Calculated properties

HfNiCuO$_{4}$ [P2/c] / r2SCAN+U / formation energy per atom: -2.19 eV/atom
WSr$_{2}$O$_{5}$ [P2$_{1}$/c] / r2SCAN meta-GGA / formation energy per atom: -2.96 eV/atom
ZnMg$_{3}$O$_{4}$ [I4/mmm] / r2SCAN meta-GGA / formation energy per atom: -2.62 eV/atom
MnAg$_{4}$O$_{3}$S [Pm] / r2SCAN+rVV10 / formation energy per atom: -0.74 eV/atom